Simulation summary

* BaTiOF4 (No. 7): r²SCANh formation energy -3.9 eV/atom
* Mg13Ti5O12N6 (No. 12): DFT-r2SCAN formation energy -2.6 eV/atom
* PdP (No. 194): DFT-r2SCAN formation energy -0.3 eV/atom
* L12 ZrPt3 (No. 221): r²SCAN+rVV10 formation energy -1.1 eV/atom [expt.: ZrPt3 (P63/mmc): formation enthalpy -552 kJ/mol (298 K)]
* Cd2Sn2GeTe3SeS (No. 156): r²SCANh formation energy -0.4 eV/atom
* hexagonal zinc thioindate (No. 164): r²SCAN+rVV10 formation energy -0.8 eV/atom
* Ca2YTe3 (No. 129): r²SCAN+rVV10 formation energy -1.8 eV/atom
* ScCoB4 (No. 55): DFT-r2SCAN formation energy -0.7 eV/atom
* W2Si3As3Se4 (No. 174): r²SCAN+rVV10 formation energy -0.3 eV/atom
* Ag3TaTe4 (P-43m): r²SCAN+rVV10 formation energy -0.2 eV/atom
* Sc(C2H3O3N2)(OH)F (No. 4): DFT-HSE06 formation energy -1.4 eV/atom
* Rh5Ir3O12 (No. 146): DFT-r2SCAN formation energy -0.7 eV/atom